PBE run on PbGeCTe (P3m1), sheet, 3 layers (remark: doubtful) finished: WF = 4.12 eV
PBEsol run on Ga2 In1 N5 Sc2 (No. 12) finished: calculated VBM–CBM gap = 0.91 eV
rVV10 run on TiGaCl6 (R3) finished: max. atomic spin moment m_s = 0.628 Bohr magnetons
PET-OMat-S (machine-learned potential) run on Cd3 Nb1 (No. 221), (1 1 1) surface, 7.3 Å thick film finished: surface formation energy = 1.25 J m-2
LDA run on Nb3 Si8 W1 (No. 71), neutral Si-site vacancy (site 3 of 3), 36-site supercell, all Δμ = 0 relative to the elemental phases (remark: doubtful: it includes the strain energy of another functional's geometry) finished: E_f = 3.59 eV
PBE run on L12 Fe3Ni (remark: doubtful: it includes the strain energy of another functional's geometry) finished: mixing energy relative to Ni and Fe in the Fm-3m structure = -98.63 meV/atom
LDA run on Mo3 Se4 (No. 166) finished: average DOS within approximately ±0.2 eV of the Fermi level = 0.589 states/eV per atom
r2SCAN+D3(BJ) run on ordered In0.5Al0.5P (No. 115), (1 0 0) surface, 18.0 Å thick film finished: VBM depth below vacuum = 5.54 eV